{"formula": "non-crystalline SiO2 with 4.1 surface OH groups per square nanometer", "case": "reaction [C2H3O2]* + Ru(dmbd)(CO)3 → [C2H3O2]Ru(dmbd)(CO)2* + CO (Ru(dmbd)(CO)3 = tricarbonyl(2,3-dimethylbutadiene)ruthenium) at a full inhibitor layer of acetic acid (bound by AcOH + OH* → C2H3O2* + H2O; 3.4 per nm²), less one molecule per cell,, slab cell with a surface area of 1.45 nm²", "xc": "ωB97M-V//r2SCAN+rVV10", "remark": "not checked against measurements; an unconfirmed saddle; one patch of a glass that a learned potential made; the slab has a lower form", "apparent barrier (transition state vs. separated reactants) [eV]": 0.98, "activation barrier relative to the adsorbed state [eV]": 1.75}